DFT results

Within MS1, the Br2 Cl4 K2 S1(101) surface [I4/m] (5.7-Å-thick slab) is found to have an ionization potential of 6.45 eV.

the orthorhombic GdMnO$_3$(100) surface (11.1-Å-thick slab) was studied in HSE12 (remark: not the ground state), where its ionization potential equals 5.59 eV.

Within HSEsol, the Pb2 S2 Sn1 Te1(11$\bar{2}$0) surface [P$\bar{3}$m1] (4.3-Å-thick slab) is found to have an ionization potential of 5.20 eV.

the Br1 H1 O1 Rb2(100) surface [P2$_1$/m] (13.1-Å-thick slab) was studied in HISS, where its ionization potential equals 5.98 eV.

Within optPBE-vdW, the As2 In1 K2 Li1(110) surface [Cmce] (14.8-Å-thick slab) is found to have an ionization potential of 3.79 eV.

A (100)-oriented film of ordered Hg$_{0.5}$Zn$_{0.5}$S (~10 Å thick, indexed on the ordered crystal's axes, outermost S replaced by Se) was studied in HSE06 hybrid DFT, where its ionization potential equals 6.27 eV.

A 2D slab of As1 S6 Sb3 [Pmc2$_1$] (2L) was studied in HISS (remark: doubtful), where its ionization potential equals 6.30 eV.

the Cd1 Hg1 Se1 Te1(11$\bar{2}$0) surface [R3m] (6.7-Å-thick slab) was studied in DFT (PBEsol), where its ionization potential equals 5.26 eV.

The (100) surface of Sr2ZnNAs [P21/m] (6.5 Å film) was studied in PBEsol+U, where its ionization potential equals 2.28 eV.

Within HSE06 hybrid DFT, a (001)-oriented film of Lu2 O5 Zr1 (approximately 11 Å thick, indexed in the unit cell of the ordered structure) is found to have an ionization potential of 5.58 eV.

Within DFT-LDA, the F6 Ge2 Pb1(010) surface [C2/m] (10.4-Å-thick slab) is found to have an ionization potential of 6.20 eV.

the Al1 Ga2 In1 P4(11$\bar{2}$0) surface [P3m1] (9.8-Å-thick slab) was studied in HLE17, where its ionization potential equals 6.70 eV.

Within HISS, the Li2 O1(001) surface [P4$_2$/mnm] (13.8-Å-thick slab) is found to have an ionization potential of 6.39 eV.

the K1 Rb1 S4 Sb2(100) surface [C2] (19.0-Å-thick slab) was studied in HSE06 hybrid DFT, where its ionization potential equals 5.21 eV.

Within GAM, the (010) surface of Pb5SSe2Te2 [I4mm] (9.3 Å film) is found to have an ionization potential of 4.32 eV.

the Cd2 I7 Tl3(010) surface [Pbam] (14.7-Å-thick slab) was studied in DFT-LDA, where its ionization potential equals 5.83 eV.

Within DFT (PBEsol), the (100) surface of LaSeCl [Pnma] (18.8 Å film) is found to have an ionization potential of 5.74 eV.

the As3 B2 In2 Sb1(010) surface [Cm] (7.4-Å-thick slab) was studied in r2SCAN meta-GGA, where its ionization potential equals 4.75 eV.

Within r2SCAN+rVV10, a 2D slab of S10 Sn1 W4 [Cm] (1-layer) is found to have an ionization potential of 5.72 eV.

the As1 Cr1 Te1(100) surface [Pca2$_1$] (6.3-Å-thick slab) was studied in HSE12, where its ionization potential equals 5.61 eV.

Within SCAN+rVV10, a 2D slab of Ca1 P1 S3 [R$\bar{3}$] (4L) is found to have an ionization potential of 7.12 eV.

The (001) surface of YAgS2 [P-421m] (4.1 Å film) was studied in r2SCAN meta-GGA, where its ionization potential equals 6.21 eV.

Within r2SCAN+D3(BJ), neutral V$_\text{S}$ (site 4 of 4) in a sheet of Hf3 Pt1 S8 (36-atom supercell) (remark: doubtful) is found to have an ionization potential of 6.48 eV.

the At2 Cl2 Cs2 Sn1(100) surface [I4/mmm] (5.6-Å-thick slab) was studied in TM, where its ionization potential equals 5.01 eV.